Relaxed structures from a DFT study of these cases:
- C on O's site with added H near the interface of amorphous Al2O3 on amorphous In3GaZn2O8
- C on O's site near the interface of amorphous Al2O3 on amorphous In3GaZn2O8

They can include metastable forms and reference structures, such as a clean host or a free molecule. Learned potentials proposed many of the starting structures, and made any amorphous part.

A periodic cell (Al52CGa10HIn30O157Zn20, charge +4, net moment 1 μB), relaxed in r2SCAN:
271
Lattice="11 0 0 0 11 0 0 0 26.1985" pbc="T T T"
O 0.304 10.053 0.231
O 7.549 9.452 0.285
In 8.256 3.435 0.442
In 2.583 3.742 0.674
O 5.579 7.158 0.668
Zn 6.88 0.194 0.798
Zn 3.562 0.344 0.754
Ga 5.77 5.264 1.042
O 9.291 5.072 1.053
In 3.5 7.45 1.085
In 9.409 9.108 1.101
O 6.007 3.156 1.189
O 1.351 7.725 1.172
O 3.896 5.208 1.435
In 0.114 6.029 1.373
Zn 0.085 2.394 1.633
O 3.298 9.676 1.736
O 9.221 2.185 1.785
Zn 1.362 9.716 1.933
O 3.337 2.008 1.95
O 1.109 3.914 2.302
O 9.508 7.44 2.383
O 5.894 0.072 2.486
O 0.91 0.77 2.629
Zn 8.54 5.668 2.718
O 8.919 10.466 2.686
In 5.36 2.088 2.822
O 6.605 5.601 2.759
O 4.056 7.266 3.153
Zn 4.202 5.203 3.405
Ga 2.396 1.505 3.502
In 4.418 9.51 3.488
Ga 10.387 0.095 3.587
Zn 8.982 2.676 3.603
O 0.636 6.462 3.634
O 0.285 9.409 3.612
O 7.228 1.93 3.944
O 9.587 4.463 4.1
Ga 10.28 7.717 4.069
Zn 2.399 7.121 4.206
In 7.378 10.717 4.212
O 3.678 0.406 4.326
O 4.768 3.539 4.251
In 0.747 4.398 4.332
O 6.221 8.988 4.326
In 6.509 6.93 4.454
O 10.135 1.487 4.746
O 2.679 5.295 4.843
O 1.841 2.542 4.95
O 8.624 7.133 4.971
O 3.063 8.724 5.149
Zn 1.305 9.482 5.254
In 6.486 2.828 5.636
O 6.97 4.914 5.636
O 8.974 10.226 5.685
O 10.979 8.07 5.859
In 3.342 3.788 6.005
Zn 4.483 0.432 6.079
O 6.524 0.521 6.138
In 9.027 5.005 6.052
O 5.304 6.912 6.157
Zn 1.327 1.524 6.608
O 4.695 2.326 6.631
O 0.227 4.675 6.611
In 9.36 1.01 6.69
O 8.314 2.916 6.82
In 8.982 8.426 6.779
O 1.377 10.61 6.775
Zn 0.486 6.55 6.966
In 4.02 8.233 6.968
Zn 5.96 5.468 7.187
O 9.411 6.453 7.56
O 4.42 10.259 7.7
O 2.317 2.841 7.752
O 1.932 7.677 7.768
O 10.859 1.774 7.86
O 4.236 4.777 7.917
O 7.268 8.826 7.913
Ga 1.016 9.357 8.018
In 6.585 10.828 8.149
In 4.197 2.717 8.62
In 0.479 3.594 8.596
O 10.309 9.014 8.575
O 8.485 0.679 8.786
In 7.812 2.851 8.851
O 6.849 4.87 8.874
O 4.514 7.782 9.048
O 5.969 1.75 9.119
Zn 8.562 5.804 9.115
O 9.538 4.103 9.533
Zn 2.175 7.356 9.674
In 6.64 8.123 9.726
O 1.919 9.538 9.695
In 4.758 5.527 9.803
In 4.03 9.795 9.801
O 3.338 0.961 10.142
Ga 10.14 8.176 10.225
O 6.078 10.087 10.263
O 1.542 4.105 10.373
O 8.525 7.305 10.404
O 4.507 3.527 10.612
O 0.446 6.955 10.558
In 9.201 0.562 10.784
Zn 0.971 10.616 10.88
O 7.945 2.267 11.023
O 3.144 6.39 11.033
O 0.222 1.319 11.133
Zn 5.947 2.066 11.086
O 6.004 6.593 11.051
C 2.785 1.26 11.178
Ga 2.846 3.3 11.435
O 10.197 9.69 11.357
In 9.009 3.983 11.555
In 1.3 5.608 11.939
O 3.784 9.493 11.942
Zn 7.728 6.968 12.284
In 4.533 7.406 12.321
O 5.335 1.204 12.644
O 10.637 3.624 12.665
O 7.788 5.069 12.698
Zn 5.643 10.298 12.658
O 6.249 8.45 12.86
Ga 0.028 1.798 12.953
O 2.657 4.226 12.954
O 9.644 0.546 13.143
O 8.79 8.108 13.424
Ga 9.986 9.526 13.407
In 2.551 9.363 13.63
O 0.472 5.802 13.813
O 0.594 8.595 13.795
O 3.363 7.434 13.949
O 5.677 3.833 14.113
Ga 5.938 1.977 14.21
Al 7.495 4.295 14.294
O 1.544 0.05 14.394
H 1.98 0.914 14.402
O 7.74 2.45 14.396
Zn 3.876 4.385 14.389
O 0.717 2.505 14.51
Al 10.952 4.209 14.454
O 6.372 10.566 14.644
In 7.203 8.623 14.735
Al 0.568 7.173 14.895
O 9.281 4.511 14.983
O 9.445 9.996 15.164
In 8.981 1.025 15.307
O 7.2 5.742 15.393
O 3.102 9.368 15.67
Al 3.597 7.603 15.837
O 5.18 1.57 15.901
O 3.999 5.753 15.871
O 10.098 7.229 15.92
Al 8.894 5.913 16.025
O 1.855 6.888 16.04
O 5.569 7.692 15.967
O 2.987 3.461 16.138
O 0.672 4.372 16.2
Al 6.029 0.053 16.309
Al 1.121 2.585 16.331
Al 1.867 10.448 16.317
Al 5.7 5.876 16.415
Al 2.295 5.178 16.523
Al 9.746 8.913 16.54
O 10.259 2.127 16.663
O 8.021 8.456 16.746
O 1.948 1.117 16.82
O 7.677 0.404 16.863
Al 4.466 2.849 16.946
O 0.364 9.636 16.939
O 5.633 4.183 17.199
O 5.414 9.82 17.397
Al 9.431 3.403 17.526
Al 6.451 8.257 17.546
O 8.769 5.058 17.561
O 3.755 7.723 17.84
O 7.789 2.822 17.953
O 6.527 6.378 18.014
Al 7.089 4.467 18.192
O 2.572 10.262 18.175
O 2.348 5.269 18.302
Al 7.748 1.153 18.448
O 4.105 2.035 18.449
Al 4.034 9.364 18.382
Al 2.445 1.151 18.693
O 1.303 2.647 18.673
Al 0.829 9.607 18.69
Al 2.63 6.899 18.92
O 6.311 0.546 19.22
O 10.062 3.45 19.194
O 1.273 7.97 19.166
O 10.095 9.085 19.193
O 9.251 0.843 19.345
Al 1.136 4.356 19.275
O 6.716 8.531 19.293
O 0.765 0.24 19.499
Al 10.803 1.836 19.527
O 10.99 5.693 19.46
Al 7.143 6.811 19.745
O 7.42 4.759 19.922
Al 10.615 7.413 19.903
Al 4.958 1.558 20.004
Al 9.352 5.024 19.982
O 8.876 6.806 19.992
O 4.431 9.353 20.161
Al 9.396 10.309 20.251
O 3.238 0.903 20.408
Al 6.275 9.983 20.357
O 3.374 6.71 20.504
O 1.864 4.262 20.936
O 5.867 6.401 20.925
O 5.832 2.841 20.977
O 7.898 10.204 21.08
O 0.412 1.918 21.233
Al 4.745 7.765 21.291
O 5.455 0.381 21.43
Al 6.064 4.643 21.377
Al 0.912 0.197 21.456
O 2.011 9.805 21.524
Al 3.713 10.498 21.5
O 0.076 7.424 21.619
O 9.776 4.635 21.652
Al 2.914 5.504 21.702
O 10.37 10.388 21.695
O 6.078 8.811 21.978
Al 1.335 3.06 22.14
Al 6.439 1.682 22.316
O 4.32 4.582 22.269
Al 1.627 8.145 22.396
Al 0.035 5.75 22.556
O 3.546 8.205 22.58
O 8.11 2.269 22.688
Al 7.49 9.558 22.68
O 1.803 6.29 22.808
O 7.13 4.838 22.86
O 2.732 2.399 23.042
Al 8.756 4.055 22.994
O 0.58 4.027 23.346
O 3.899 10.861 23.324
O 0.96 0.431 23.396
Al 10.389 9.984 23.406
O 8.925 8.878 23.47
O 6.977 0.072 23.579
Al 4.103 3.39 23.565
O 5.542 2.368 23.718
O 9.776 5.866 23.813
Al 2.588 0.837 23.895
O 0.689 8.809 23.863
O 4.953 6.41 24.157
Al 4.098 7.888 24.214
Al 8.478 1.462 24.258
Al 6.509 5.741 24.271
Al 9.205 7.367 24.444
Al 5.353 10.779 24.354
O 9.782 0.289 24.556
O 9.284 3.324 24.613
O 5.35 9.074 24.825
O 7.513 7.096 24.868
Al 0.014 3.829 24.985
O 3.988 3.362 25.346
O 2.774 8.048 25.348
Al 0.453 0.589 25.367
O 2.27 0.593 25.566
Al 5.665 2.561 25.622
O 6.58 4.573 25.608
Al 0.984 8.4 25.625
O 7.428 1.737 25.682
O 5.147 0.734 25.85
O 10.241 7.738 25.825
Al 6.519 8.2 25.841
O 0.381 2.302 25.875
O 1.011 4.914 25.979

A periodic cell (Al52CGa10HIn30O157Zn20, charge +4, net moment 1 μB), relaxed in r2SCAN:
271
Lattice="11 0 0 0 11 0 0 0 26.1985" pbc="T T T"
O 7.548 9.481 0.271
O 0.266 10.042 0.308
In 8.222 3.476 0.485
O 5.575 7.189 0.622
Zn 3.519 0.388 0.744
In 2.592 3.807 0.657
Zn 6.87 0.211 0.815
Ga 5.778 5.314 1.039
O 9.283 5.106 1.078
In 3.505 7.491 1.093
In 9.386 9.092 1.122
O 6.007 3.181 1.17
O 1.348 7.725 1.163
O 3.905 5.259 1.427
In 0.123 6.033 1.409
Zn 0.063 2.552 1.696
O 3.282 9.715 1.729
O 9.219 2.238 1.821
O 3.315 2.07 1.909
Zn 1.36 9.656 1.982
O 1.106 4.069 2.299
O 9.512 7.461 2.424
O 5.875 0.125 2.491
O 0.88 0.859 2.581
O 8.909 10.5 2.68
In 5.36 2.14 2.831
O 6.584 5.653 2.768
Zn 8.523 5.707 2.751
O 4.029 7.333 3.165
Zn 4.207 5.253 3.399
Ga 10.393 0.146 3.543
Ga 2.366 1.575 3.464
In 4.402 9.559 3.504
O 0.279 9.46 3.631
Zn 8.992 2.722 3.66
O 0.648 6.553 3.695
O 7.237 1.985 3.942
O 9.59 4.518 4.123
Ga 10.255 7.764 4.13
O 4.767 3.582 4.238
In 7.375 10.749 4.222
O 3.608 0.451 4.287
Zn 2.418 7.202 4.292
O 6.224 9.005 4.271
In 0.76 4.502 4.369
In 6.475 6.963 4.52
O 10.171 1.499 4.765
O 2.715 5.367 4.848
O 1.843 2.634 4.908
O 8.594 7.157 5.025
O 3.073 8.81 5.237
Zn 1.29 9.507 5.296
In 6.522 2.83 5.678
O 6.926 4.942 5.682
O 8.896 10.237 5.737
O 10.93 8.133 5.909
Zn 4.41 0.536 6.027
O 6.417 0.539 6.044
In 3.393 3.881 6.017
In 8.997 5.072 6.077
O 5.295 7.024 6.269
Zn 1.369 1.611 6.555
O 4.692 2.399 6.648
O 0.216 4.775 6.606
In 9.524 0.981 6.717
O 1.008 10.725 6.718
O 8.425 2.933 6.808
In 8.922 8.465 6.877
Zn 0.458 6.658 7.056
In 4.026 8.368 7.117
Zn 5.927 5.519 7.237
O 9.407 6.487 7.62
O 2.281 2.979 7.658
O 4.33 10.455 7.701
O 1.896 7.813 7.855
O 4.25 4.795 8.032
O 7.191 8.861 8.039
O 0 1.764 8.111
Ga 0.948 9.466 8.076
In 6.506 10.874 8.06
In 0.479 3.785 8.548
O 8.453 0.676 8.565
In 4.128 2.664 8.662
O 10.246 9.089 8.686
In 7.842 2.869 8.841
O 6.909 4.866 8.869
O 5.992 1.788 9.048
Zn 8.588 5.819 9.21
O 4.367 8.123 9.268
Zn 1.15 0.99 9.592
O 9.576 4.113 9.609
O 1.771 10.125 9.582
Zn 2.449 7.472 9.727
In 4.983 5.388 9.908
In 6.634 8.315 9.948
In 3.854 10.296 9.876
O 2.994 1.494 10.196
Ga 10.242 8.217 10.344
O 6.018 10.315 10.315
O 1.485 4.025 10.448
O 8.613 7.309 10.442
In 9.135 0.291 10.478
O 4.654 3.496 10.707
O 0.728 7.2 10.725
O 10.824 1.483 10.975
O 7.989 2.065 10.972
Zn 5.987 1.964 11.052
O 3.322 6.267 11.054
O 6.165 6.575 11.11
Ga 2.923 3.078 11.262
O 9.81 9.619 11.51
In 9.311 3.543 11.613
In 1.504 5.575 11.923
O 3.767 9.51 11.893
Zn 7.977 6.665 12.233
In 4.618 7.491 12.226
Zn 5.653 10.369 12.527
O 5.36 1.227 12.697
O 6.312 8.596 12.721
Ga 0.179 1.457 12.767
O 8.194 4.808 12.799
O 2.68 3.906 12.898
O 2.044 0.677 13.012
O 10.688 3.205 13.149
In 2.449 9.302 13.423
Ga 9.887 9.376 13.431
O 8.801 7.815 13.544
O 10.081 0.311 13.574
O 0.396 5.78 13.714
O 3.384 7.424 13.834
O 0.571 8.633 13.898
C 2.299 1.279 14.123
O 5.815 3.731 14.156
Zn 4.017 4.28 14.184
Ga 6.085 1.859 14.254
Al 7.61 4.178 14.38
O 7.875 2.331 14.486
Al 10.83 4.313 14.532
H 3.285 1.181 14.586
In 7.185 8.579 14.642
O 1.376 1.917 14.651
O 6.427 10.544 14.69
Al 0.585 7.119 14.863
O 9.222 9.733 15.247
In 9.104 0.865 15.387
O 9.296 4.421 15.415
O 7.202 5.649 15.41
O 3.01 9.404 15.468
O 4.041 5.646 15.709
Al 3.619 7.548 15.684
O 1.928 6.804 15.926
O 5.571 7.629 15.893
O 5.266 1.5 15.961
O 0.838 4.219 15.994
O 10.238 7.114 16.003
O 3.063 3.345 16.253
Al 8.74 6.145 16.251
Al 2.403 5.09 16.433
Al 5.688 5.771 16.378
Al 6.108 10.983 16.359
Al 1.321 2.506 16.541
O 10.414 2.108 16.567
Al 9.778 8.759 16.601
Al 1.983 10.23 16.581
O 8.104 7.969 16.769
O 7.762 0.27 16.937
O 2.061 0.927 16.86
Al 4.537 2.75 17.006
O 0.378 9.57 16.977
Al 9.466 3.507 17.227
O 5.633 4.117 17.233
O 5.446 9.709 17.371
Al 6.466 8.125 17.512
O 8.744 5.133 17.728
O 7.874 2.808 17.809
O 3.73 7.652 17.753
O 6.429 6.313 18.018
Al 7.096 4.401 18.203
O 2.295 5.231 18.214
O 2.639 10.087 18.263
Al 7.779 1.171 18.438
Al 4.128 9.22 18.427
O 4.137 1.937 18.503
O 1.381 2.606 18.519
Al 2.497 1.06 18.74
Al 0.808 9.536 18.766
Al 2.606 6.84 18.873
O 10.174 3.466 18.977
O 1.237 7.892 19.144
O 6.342 0.529 19.208
Al 1.08 4.32 19.211
O 10.063 9.063 19.177
O 9.274 0.849 19.326
O 6.726 8.485 19.253
O 0.803 0.231 19.394
Al 10.811 1.827 19.392
O 10.986 5.689 19.452
Al 7.117 6.762 19.744
O 7.394 4.675 19.927
Al 9.336 4.989 19.858
Al 10.572 7.375 19.909
O 8.844 6.773 19.98
Al 4.977 1.482 20.059
O 4.472 9.274 20.177
Al 9.377 10.312 20.236
Al 6.293 9.929 20.363
O 3.21 0.827 20.457
O 3.381 6.678 20.456
O 1.852 4.221 20.865
O 5.86 6.34 20.919
O 5.848 2.766 21.012
O 0.434 1.932 21.083
O 7.898 10.203 21.078
Al 4.77 7.704 21.323
Al 0.957 0.199 21.352
O 5.45 0.3 21.426
Al 6.064 4.58 21.381
O 1.973 9.716 21.393
Al 3.692 10.38 21.532
O 9.762 4.602 21.56
Al 2.904 5.455 21.634
O 0.03 7.426 21.613
O 10.396 10.401 21.62
O 6.136 8.74 21.967
Al 1.302 3.036 22.094
O 4.307 4.542 22.23
Al 6.472 1.609 22.362
Al 1.6 8.131 22.359
Al 0.008 5.736 22.484
O 3.549 8.257 22.553
O 8.134 2.266 22.711
O 1.794 6.273 22.724
Al 7.508 9.557 22.693
O 7.125 4.823 22.855
O 2.696 2.418 23.043
Al 8.773 4.092 22.966
O 0.983 0.424 23.188
O 0.534 4.012 23.298
O 3.855 10.861 23.325
Al 10.482 10.088 23.364
Al 4.095 3.37 23.547
O 8.987 8.962 23.467
O 6.929 0.059 23.552
O 5.531 2.342 23.719
O 9.731 5.883 23.726
O 0.72 8.839 23.848
Al 2.519 0.834 23.857
O 4.963 6.442 24.052
Al 6.518 5.775 24.244
Al 4.091 7.906 24.2
Al 8.581 1.582 24.307
Al 9.224 7.412 24.392
Al 5.319 10.8 24.352
O 9.875 0.373 24.572
O 9.298 3.361 24.621
O 7.516 7.159 24.801
O 5.329 9.095 24.815
Al 0.032 3.848 24.974
O 3.992 3.387 25.329
O 2.769 8.034 25.338
O 2.197 0.558 25.527
Al 0.405 0.614 25.591
Al 5.657 2.561 25.616
O 6.593 4.64 25.609
Al 0.977 8.393 25.616
O 7.443 1.759 25.68
O 10.24 7.741 25.799
Al 6.523 8.236 25.811
O 5.125 0.75 25.852
O 0.389 2.356 25.935
O 1.013 4.956 25.942

A periodic cell (Al52CGa10HIn30O157Zn20, charge +4, net moment 1 μB), relaxed in r2SCAN:
271
Lattice="11 0 0 0 11 0 0 0 26.1985" pbc="T T T"
O 0.31 10.06 0.236
O 7.555 9.478 0.278
In 8.241 3.476 0.486
O 5.569 7.173 0.642
In 2.587 3.776 0.665
Zn 6.905 0.222 0.827
Zn 3.571 0.373 0.773
O 9.272 5.124 1.059
Ga 5.768 5.289 1.054
In 3.492 7.47 1.093
In 9.409 9.111 1.112
O 6.014 3.178 1.19
O 1.341 7.73 1.165
O 3.893 5.236 1.432
In 0.121 6.026 1.407
Zn 0.078 2.458 1.643
O 3.291 9.692 1.727
O 9.224 2.229 1.815
O 3.327 2.054 1.929
Zn 1.359 9.711 1.948
O 1.089 3.999 2.287
O 9.491 7.467 2.407
O 5.878 0.109 2.49
O 0.884 0.814 2.6
Zn 8.52 5.704 2.744
O 8.902 10.506 2.669
In 5.363 2.128 2.84
O 6.583 5.627 2.773
O 4.019 7.295 3.163
Zn 4.18 5.224 3.407
Ga 2.37 1.552 3.472
In 4.393 9.522 3.503
Ga 10.38 0.122 3.57
O 0.26 9.431 3.601
Zn 8.982 2.694 3.651
O 0.618 6.508 3.659
O 7.229 1.962 3.958
O 9.567 4.492 4.11
Ga 10.24 7.74 4.107
In 7.356 10.724 4.217
O 3.606 0.414 4.283
O 4.752 3.563 4.254
In 0.731 4.45 4.346
Zn 2.386 7.163 4.257
O 6.205 8.978 4.298
In 6.456 6.923 4.513
O 10.159 1.483 4.784
O 2.67 5.334 4.844
O 1.833 2.602 4.912
O 8.578 7.12 5.004
O 3.049 8.768 5.199
Zn 1.28 9.487 5.25
In 6.493 2.8 5.692
O 6.911 4.903 5.702
O 8.89 10.207 5.711
O 10.92 8.096 5.887
Zn 4.405 0.49 6.02
In 3.361 3.864 6.029
O 6.42 0.523 6.066
In 8.977 5.022 6.071
O 5.239 6.924 6.226
Zn 1.325 1.584 6.541
O 4.646 2.354 6.642
O 0.175 4.711 6.593
In 9.454 0.953 6.723
O 1.026 10.685 6.689
O 8.386 2.9 6.838
In 8.89 8.417 6.84
Zn 0.425 6.592 7.024
In 3.995 8.289 7.059
Zn 5.908 5.476 7.261
O 9.375 6.44 7.611
O 2.229 2.961 7.671
O 4.323 10.372 7.658
O 1.872 7.735 7.798
O 4.222 4.744 8.04
O 7.146 8.798 7.973
Ga 0.9 9.375 7.987
O 10.958 1.704 8.089
In 6.491 10.83 8.075
O 8.413 0.655 8.604
In 4.082 2.61 8.648
In 0.422 3.729 8.556
O 10.19 9.058 8.611
In 7.79 2.846 8.872
O 6.852 4.839 8.916
O 5.936 1.763 9.093
Zn 8.57 5.763 9.212
O 4.345 8.001 9.195
Zn 1.008 0.826 9.549
O 1.72 9.985 9.523
O 9.552 4.07 9.63
Zn 2.4 7.474 9.693
In 3.822 10.17 9.777
In 4.874 5.341 9.944
In 6.59 8.197 9.868
O 2.907 1.32 10.076
O 6.001 10.204 10.231
Ga 10.155 8.236 10.285
O 8.555 7.277 10.423
In 9.063 0.32 10.549
O 1.427 4.005 10.508
O 0.631 7.188 10.612
O 4.452 3.441 10.734
O 10.77 1.529 10.986
O 7.922 2.083 11.004
Zn 5.916 2.053 11.095
O 3.237 6.281 11.083
O 6.104 6.522 11.132
Ga 2.743 2.824 11.192
O 9.743 9.61 11.485
In 9.367 3.448 11.653
H 2.3 0.255 11.775
In 1.38 5.659 11.843
O 3.781 9.444 11.807
Zn 7.981 6.63 12.244
In 4.606 7.473 12.257
Zn 5.631 10.337 12.327
O 1.676 0.056 12.486
O 5.383 1.164 12.68
O 6.29 8.612 12.744
Ga 0.336 1.347 12.782
O 8.254 4.778 12.816
C 2.392 2.951 13.157
O 10.697 3.101 13.229
O 2.676 4.197 13.42
In 2.471 9.363 13.446
Ga 9.922 9.364 13.409
O 8.788 7.819 13.53
O 10.13 0.297 13.594
O 0.361 5.751 13.68
O 3.414 7.479 13.877
O 0.578 8.585 13.87
O 1.927 2.187 14.026
O 5.879 3.638 14.09
Ga 6.142 1.72 14.262
Al 7.633 4.143 14.389
O 7.917 2.307 14.5
Al 10.827 4.283 14.537
Zn 4.233 4.271 14.572
In 7.194 8.66 14.621
Al 0.595 7.096 14.825
O 6.513 10.661 14.752
O 9.214 9.722 15.219
In 9.15 0.861 15.383
O 9.313 4.428 15.447
O 7.204 5.624 15.438
O 3.021 9.419 15.498
Al 3.629 7.616 15.715
O 4.088 5.749 15.844
O 1.932 6.821 15.908
O 5.637 7.701 15.928
O 5.361 1.557 16.037
O 0.879 4.237 15.982
O 10.259 7.104 15.979
O 3.132 3.424 16.3
Al 8.752 6.158 16.254
Al 6.186 0.045 16.438
O 10.47 2.154 16.531
Al 2.413 5.155 16.454
Al 5.743 5.863 16.463
Al 9.807 8.756 16.549
Al 1.971 10.305 16.529
Al 1.357 2.578 16.585
O 2.041 0.997 16.712
O 8.161 7.979 16.806
O 7.861 0.27 17.002
O 0.373 9.611 16.977
Al 4.59 2.776 17.055
Al 9.502 3.534 17.223
O 5.667 4.165 17.284
O 5.487 9.761 17.407
Al 6.53 8.199 17.538
O 7.926 2.833 17.831
O 8.779 5.162 17.752
O 3.714 7.727 17.754
O 6.469 6.378 18.062
Al 7.143 4.42 18.231
O 2.286 5.288 18.228
O 2.651 10.202 18.225
Al 4.124 9.296 18.412
Al 7.836 1.206 18.477
O 4.144 1.953 18.52
O 1.426 2.631 18.529
Al 2.515 1.085 18.764
Al 0.8 9.599 18.759
Al 2.609 6.899 18.878
O 10.24 3.508 18.983
O 6.375 0.582 19.216
Al 1.087 4.367 19.225
O 1.263 7.972 19.17
O 6.771 8.542 19.282
O 10.092 9.122 19.25
O 0.828 0.275 19.429
O 9.309 0.911 19.403
Al 10.852 1.864 19.443
O 0.011 5.75 19.477
Al 7.145 6.817 19.77
O 7.428 4.707 19.95
Al 9.362 5.041 19.868
Al 10.592 7.436 19.939
O 8.868 6.818 20.012
Al 4.997 1.522 20.07
O 4.473 9.322 20.169
Al 9.403 10.364 20.295
O 3.4 6.714 20.449
Al 6.313 9.974 20.367
O 3.238 0.87 20.476
O 1.877 4.254 20.865
O 5.88 6.381 20.929
O 5.862 2.806 21.017
O 0.471 1.956 21.14
O 7.912 10.239 21.11
Al 4.772 7.742 21.308
O 5.475 0.339 21.429
Al 6.086 4.617 21.386
Al 0.964 0.239 21.461
O 1.999 9.786 21.477
Al 3.723 10.434 21.542
O 9.789 4.622 21.563
Al 2.925 5.495 21.632
O 0.047 7.468 21.642
O 10.408 10.449 21.696
O 6.123 8.782 21.965
Al 1.35 3.084 22.111
O 4.327 4.582 22.227
Al 6.48 1.645 22.37
Al 1.62 8.161 22.388
Al 0.025 5.761 22.495
O 3.562 8.252 22.563
O 8.145 2.283 22.705
O 1.81 6.296 22.727
Al 7.492 9.574 22.706
O 7.142 4.845 22.862
O 2.743 2.45 23.037
Al 8.79 4.11 22.967
O 1.005 0.485 23.34
O 0.565 4.046 23.307
O 3.902 10.883 23.335
Al 10.412 10.026 23.406
O 8.949 8.919 23.471
O 6.94 0.077 23.57
Al 4.125 3.423 23.559
O 5.555 2.388 23.725
O 9.736 5.88 23.73
Al 2.607 0.89 23.896
O 0.714 8.85 23.858
O 4.959 6.423 24.087
Al 4.101 7.897 24.21
Al 8.578 1.582 24.3
Al 6.516 5.761 24.265
Al 9.207 7.384 24.419
Al 5.348 10.792 24.381
O 9.832 0.341 24.555
O 9.311 3.364 24.612
O 7.513 7.129 24.845
O 5.346 9.083 24.825
Al 0.043 3.844 24.971
O 3.997 3.391 25.338
O 2.77 8.033 25.335
Al 0.476 0.605 25.416
O 2.283 0.606 25.56
Al 5.677 2.583 25.624
O 6.58 4.606 25.61
Al 0.982 8.405 25.624
O 7.458 1.77 25.685
O 10.241 7.749 25.798
Al 6.525 8.223 25.845
O 5.159 0.76 25.862
O 0.402 2.329 25.88
O 1.014 4.946 25.954
